First-principles data

Crystal & Space group & System & Theory & Remark & Result & observed \\
\hline
zinc-blende InP & F-43m & N interstitial defect & DD-RSH-CAM & a lower state may be missing; a charge may not be stable; this method missed its lab check & trap level E$_{t}$ − E$_{v}$ (2+/1+) 0.21 eV; trap depth E$_{c}$ − E$_{t}$ (2+/1+) 1.24 eV & - \\
an extra Ga atom in amorphous SiO2 with one OH group to six Si & - & mean over cells' lowest sites & DFT-r2SCAN & not checked against measurements; the glass is a bond-switching model & trap level E$_{t}$ − E$_{v}$ (3+/1+) 0.57 eV; trap level E$_{t}$ − E$_{v}$ (1+/0) 4.33 eV & - \\
hexagonal GaN & - & Sn–Fe complex ($\mathrm{Sn_{Ga}}$–$\mathrm{Fe_{Ga}}$), net spin 5 μB at charge +1 and 4 μB at charge 0, in a metastable form at charge 0 & HISS & this method missed its lab check & trap level E$_{t}$ − E$_{v}$ (1+/0) 2.29 eV; trap depth E$_{c}$ − E$_{t}$ (1+/0) 1.77 eV & - \\
zinc-blende GaAs & F-43m & Cu at the Ga position, net spin 2 μB at charge 0 and 1 μB at charge -1 & DFT-r2SCAN & depends on the cell's size; this method missed its lab check & trap level E$_{t}$ − E$_{v}$ (0/1-) 0.18 eV; trap depth E$_{c}$ − E$_{t}$ (0/1-) 0.78 eV & GaAs (F-43m): defect level above the valence band = 0.44 eV (for Cu, deep acceptor); GaAs (zincblende, F-43m): defect level above the valence band = 0.15 eV (for Cu, acceptor) \\
ZrPbO$_{3}$ & Pbam & Bi at the Zr position & r2SCAN with HSE06 band edges & spin-orbit coupling matters here, and is left out; the host's gap is unsure; this method missed its lab check & trap level E$_{t}$ − E$_{v}$ (1-/3-) 3.53 eV; trap depth E$_{c}$ − E$_{t}$ (1-/3-) 0.32 eV & - \\
ordered AlSb$_{0.75}$As$_{0.25}$ & P-43m & Sn at the Sb position, an ordered alloy & DD-RSH-CAM & spin-orbit coupling matters here, and is left out; not converged with the cell's size; a charge may not be stable; this method missed its lab check & trap level E$_{t}$ − E$_{v}$ (1+/0) 0.09 eV; trap depth E$_{c}$ − E$_{t}$ (1+/0) 1.38 eV & - \\
Si-I & - & Te–As complex ($\mathrm{Te_{Si}}$–$\mathrm{As_{Si}}$), net spin 1 μB at charge +2 and 0 μB at charge +1 & DD-r2SCAN & it has rearranged away from the named sites; the pair isn't bound at some charges & trap level E$_{t}$ − E$_{v}$ (2+/1+) 0.09 eV; trap depth E$_{c}$ − E$_{t}$ (2+/1+) 1.06 eV & - \\
ordered Hf$_{0.5}$Zr$_{0.5}$O$_{2}$ & Pc & W–Mg complex ($\mathrm{W_{Hf}}$–$\mathrm{Mg_{Hf}}$), an ordered alloy, in its lowest form at each charge & DFT-HSE06 & not checked against measurements & trap level E$_{t}$ − E$_{v}$ (1-/2-) 3.88 eV; pressure coefficient of the (-1/-2) charge transition level with respect to the valence band edge 15 meV/GPa; pressure derivative of the (-1/-2) level depth below the conduction-band minimum -4 meV/GPa & - \\
monoclinic Ga$_{2}$O$_{3}$ & - & vacancy–Hf complex ($\mathrm{V_{Ga}}$–$\mathrm{Hf_{Ga}}$), on the Ga site with 4 O neighbours at a mean 1.84 Å and the Ga site with 4 O neighbours at a mean 1.84 Å, net spin 2 μB at charge +2 and 1 μB at charge +1 & DFT-r2SCAN & the spin is unsure; one charge is never the lowest (negative U); the pair isn't bound at some charges; this method missed its lab check & trap level E$_{t}$ − E$_{v}$ (2+/1+) 0.37 eV; trap depth E$_{c}$ − E$_{t}$ (2+/1+) 2.65 eV & - \\
Ag substituting for Mo in free-standing monolayer 2H-MoTe$_{2}$ & - & - & r2SCAN+rVV10 + SOC & such values missed their lab check & trap level E$_{t}$ − E$_{v}$ (1+/0) 0.02 eV; trap depth E$_{c}$ − E$_{t}$ (1+/0) 1.01 eV; defect level ε(+1/0) with respect to the vacuum level -4.92 eV; trap level E$_{t}$ − E$_{v}$ (0/1-) 0.74 eV; trap depth E$_{c}$ − E$_{t}$ (0/1-) 0.29 eV; defect level ε(0/-1) with respect to the vacuum level -4.20 eV & - \\
α-quartz SiO$_{2}$ & - & Na–Hf complex ($\mathrm{Na_{i}}$–$\mathrm{Hf_{Si}}$), net spin 0 μB at charge +1 and 1 μB at charge 0 & DFT-HSE06 & one charge is never the lowest (negative U) & trap level E$_{t}$ − E$_{v}$ (1+/0) 6.84 eV; trap depth E$_{c}$ − E$_{t}$ (1+/0) 0.98 eV & - \\
alpha-quartz GeO$_{2}$ & P3$_{1}$21 & Ni interstitial defect & r2SCAN with HSE06 band edges & a lower state may be missing; less sure for a partly filled d or f shell; a charge may not be stable; an unsure finite-size correction; the carriers may be the host's own; the host's gap may be too narrow & trap level E$_{t}$ − E$_{v}$ (3+/2+) 0.13 eV; trap depth E$_{c}$ − E$_{t}$ (3+/2+) 5.36 eV & - \\
theta-Al2O3 & C2/m & N on O's site next to N on O's site, in its lowest form at each charge & DFT-HSE06 & the pair may not be bound; its two charges lie on unlike sites or axes; not checked against measurements & trap level E$_{t}$ − E$_{v}$ (0/2-) 3.96 eV; pressure coefficient of the (0/-2) charge transition level with respect to the valence band edge 13 meV/GPa; pressure derivative of the (0/-2) level depth below the conduction-band minimum 33 meV/GPa & - \\
ordered AlSb$_{0.5}$As$_{0.5}$ & P-4m2 & Si at the Sb position, an ordered alloy & r2SCAN+rVV10 with HSE06 band edges & spin-orbit coupling matters here, and is left out; may be too deep; only probably shallow; this method missed its lab check & trap level E$_{t}$ − E$_{v}$ (0/1-) 0.11 eV; trap depth E$_{c}$ − E$_{t}$ (0/1-) 1.22 eV & - \\
zinc-blende ZnSe & - & Rh at the Zn position & r2SCAN with HSE06 band edges & less sure for a partly filled d or f shell; the host's gap may be too narrow & trap level E$_{t}$ − E$_{v}$ (1+/0) 0.52 eV; trap depth E$_{c}$ − E$_{t}$ (1+/0) 1.90 eV; trap level E$_{t}$ − E$_{v}$ (0/1-) 1.92 eV; trap depth E$_{c}$ − E$_{t}$ (0/1-) 0.50 eV & - \\
ferroelectric TaLiO$_{3}$ & - & Re at the Ta position & G₀W₀@r2SCAN + r2SCAN relaxation energies & spin-orbit coupling matters here, and is left out; less sure for a partly filled d or f shell; the host's gap is unsure; not converged with the cell's size; not checked against measurements & trap level E$_{t}$ − E$_{v}$ (2+/1+) 2.93 eV & - \\
Mo interstitial in a-CaMgSi$_{2}$O$_{6}$ & - & mean over cells' lowest sites & DFT-r2SCAN & not checked against measurements; a learned potential made the glass & trap level E$_{t}$ − E$_{v}$ (4+/3+) 0.94 eV; trap level E$_{t}$ − E$_{v}$ (3+/1+) 2.93 eV; trap level E$_{t}$ − E$_{v}$ (1+/0) 3.61 eV & - \\
zinc-blende InSb & F-43m & interstitial Ag & DD-RSH-CAM + a hydrogenic model with r2SCAN's band mass & an unsure finite-size correction; a lower state may be missing; spin-orbit coupling matters here, and is left out; less sure for a partly filled d or f shell; this method missed its lab check & trap level E$_{t}$ − E$_{v}$ (1+/0) 0.44 eV; trap depth E$_{c}$ − E$_{t}$ (1+/0) 0.00 eV & - \\
Al$_{3}$YN$_{4}$ & Cm & Au at the Y position, an ordered alloy & r2SCAN with HSE06 band edges & spin-orbit coupling matters here, and is left out; less sure for a partly filled d or f shell; the host's gap may be too narrow & trap level E$_{t}$ − E$_{v}$ (0/1-) 1.75 eV; trap depth E$_{c}$ − E$_{t}$ (0/1-) 1.96 eV; trap level E$_{t}$ − E$_{v}$ (1-/2-) 2.53 eV; trap depth E$_{c}$ − E$_{t}$ (1-/2-) 1.18 eV & - \\
zinc-blende AlAs & F-43m & O on As's site next to Si on Al's site, in its lowest form at each charge & DD-r2SCAN & the pair may not be bound; not checked against measurements & trap level E$_{t}$ − E$_{v}$ (2+/1+) 0.27 eV; pressure coefficient of the (+2/+1) charge transition level with respect to the valence band edge -102 meV/GPa; pressure derivative of the (+2/+1) level depth below the conduction-band minimum 84 meV/GPa & - \\
wurtzite BeO & P63mc & Sc on Be's site & r2SCAN with HSE06 band edges & less sure for a partly filled d or f shell; an unsure finite-size correction; a charge may not be stable; the host's gap may be too narrow; this method missed its lab check & trap level E$_{t}$ − E$_{v}$ (2-/3-) 9.03 eV; trap depth E$_{c}$ − E$_{t}$ (2-/3-) 0.54 eV & - \\
Ni interstitial in a-GeSe & - & mean over cells' lowest sites & PBEsol on r2SCAN geometries & not checked against measurements; a learned potential made the glass; charge or spin leaves the guest in some cells & trap level E$_{t}$ − E$_{v}$ (2+/1+) 0.15 eV; trap level E$_{t}$ − E$_{v}$ (1+/0) 0.26 eV & - \\
ordered In$_{0.5}$Al$_{0.5}$P & P-4m2 & O at the P position & G₀W₀@r2SCAN + r2SCAN relaxation energies & not converged with the cell's size; not checked against measurements & trap level E$_{t}$ − E$_{v}$ (1+/1-) 1.13 eV & - \\
ordered Ga$_{0.875}$Al$_{0.125}$As & F-43m & Ca at the Ga position, an ordered alloy, on the 24g site with 4 As neighbours at a mean 2.46 Å & DFT-HSE06 & spin-orbit coupling matters here, and is left out; may be too deep; not checked against measurements & trap level E$_{t}$ − E$_{v}$ (0/1-) 0.24 eV; trap depth E$_{c}$ − E$_{t}$ (0/1-) 1.25 eV & - \\
diamond-cubic Ge & Fd-3m & Al on Ge's site next to interstitial F, in its lowest form at each charge & DFT-r2SCAN & - & trap level E$_{t}$ − E$_{v}$ (0/2-) 0.36 eV; pressure coefficient of the (0/-2) charge transition level with respect to the valence band edge -22 meV/GPa; pressure derivative of the (0/-2) level depth below the conduction-band minimum 69 meV/GPa & - \\
rutile (TiO$_{2}$) & - & Zn at the Ti position, net spin 1 μB at charge -1 and 0 μB at charge -2 & DD-r2SCAN & one charge is never the lowest (negative U); depends on the cell's size; the host itself traps this carrier about as well & trap level E$_{t}$ − E$_{v}$ (1-/2-) 0.39 eV; trap depth E$_{c}$ − E$_{t}$ (1-/2-) 3.09 eV & - \\
ceria (CeO$_{2}$) & Fm-3m & Pt interstitial defect & DFT-HSE06 & a lower state may be missing; spin-orbit coupling matters here, and is left out; less sure for a partly filled d or f shell; r2SCAN misplaces the host's 4f levels; an unsure finite-size correction; the host's gap may be too narrow; this method missed its lab check & trap level E$_{t}$ − E$_{v}$ (6+/4+) 0.31 eV; trap depth E$_{c}$ − E$_{t}$ (6+/4+) 3.32 eV & - \\
ordered Mg$_{0.125}$Zn$_{0.875}$Se & F-43m & Rh at the Mg position, an ordered alloy & DFT-HSE06 & less sure for a partly filled d or f shell; the host's gap may be too narrow & trap level E$_{t}$ − E$_{v}$ (1+/0) 0.37 eV; trap depth E$_{c}$ − E$_{t}$ (1+/0) 2.13 eV; trap level E$_{t}$ − E$_{v}$ (0/1-) 2.11 eV; trap depth E$_{c}$ − E$_{t}$ (0/1-) 0.39 eV & - \\
Si$_{2}$CN$_{4}$ & Aea2 & B interstitial defect & r2SCAN with HSE06 band edges & a lower state may be missing; a charge may not be stable; the host's gap may be too narrow & trap level E$_{t}$ − E$_{v}$ (1+/0) 3.25 eV; trap depth E$_{c}$ − E$_{t}$ (1+/0) 2.52 eV; trap level E$_{t}$ − E$_{v}$ (0/1-) 3.35 eV; trap depth E$_{c}$ − E$_{t}$ (0/1-) 2.43 eV & - \\
monoclinic HfO$_{2}$ & - & H–Mg complex ($\mathrm{H_{i}}$–$\mathrm{Mg_{Hf}}$), net spin 1 μB at charge 0 and 0 μB at charge -1 & HISS & one charge is never the lowest (negative U); this method missed its lab check & trap level E$_{t}$ − E$_{v}$ (0/1-) 1.22 eV; trap depth E$_{c}$ − E$_{t}$ (0/1-) 5.36 eV & - \\
ordered ZnSe$_{0.25}$S$_{0.75}$ & P-43m & N at the Se position, an ordered alloy & HSE06 + a hydrogenic model with r2SCAN's band mass & not converged with the cell's size; a lower state may be missing; the host's gap may be too narrow; not checked against measurements & trap level E$_{t}$ − E$_{v}$ (0/1-) 0.15 eV; trap depth E$_{c}$ − E$_{t}$ (0/1-) 2.88 eV & - \\
Ir interstitial in a-Al$_{2}$SiO$_{5}$ & - & mean over cells' lowest sites & r2SCAN+rVV10 on r2SCAN geometries & not checked against measurements; a learned potential made the glass & trap level E$_{t}$ − E$_{v}$ (3+/2+) 0.70 eV; trap level E$_{t}$ − E$_{v}$ (2+/1+) 1.07 eV; trap level E$_{t}$ − E$_{v}$ (1+/0) 2.17 eV; trap level E$_{t}$ − E$_{v}$ (0/1-) 2.87 eV & - \\